Simulation summary

Crystal & System & Method & Remark & Result \\
\hline
amorphous Si$_3$N$_4$ with 4.3 NH$_2$ and 4.3 NH per 100 Å² of surface & reaction N-H* + MoCl5 → N-MoCl4* + HCl at a full inhibitor layer of HCOOH (bound by HCOOH + NH2* → CHO2* + NH3; 4.3 per nm²), less one molecule per cell,, surface cell area 1.16 nm² & r2SCAN+rVV10 & one patch of a glass that a learned potential made; the slab has a lower form & d(Mo–N) of the reacting pair at the TS 2.03 Å; d(N–H) of the reacting pair at the TS 1.46 Å; d(Mo–Cl) of the reacting pair at the TS 2.87 Å; d(H–Cl) of the reacting pair at the TS 1.48 Å \\
amorphous SiO$_2$ film surface with an areal OH density of 4.1/nm² & reaction [C6H4N3]* + Mo(CO)6 → [C6H4N3]Mo(CO)5* + CO at a full inhibitor layer of benzotriazole (bound by benzotriazole + OH* → C6H4N3* + H2O; 2.1 per nm²), surface cell area 1.45 nm² & r2SCAN+rVV10 & an unconfirmed saddle; one patch of a glass that a learned potential made; the slab has a lower form & d(Mo–N) of the reacting pair at the TS 2.84 Å; d(Mo–C) of the reacting pair at the TS 2.71 Å \\
bare W(110) surface & reaction [C4H10N]* + MoCl5 → Cl* + [C4H10N]MoCl4* at a full inhibitor layer of butylamine (bound by BuNH2 → C4H10N* + ½ H2; 6.1 per nm²), less one molecule per cell,, surface cell area 1.48 nm² & r2SCAN+rVV10 & - & d(Mo–N) of the reacting pair at the TS 2.66 Å; d(Mo–Cl) of the reacting pair at the TS 2.79 Å; d(Cl–W) of the reacting pair at the TS 2.56 Å \\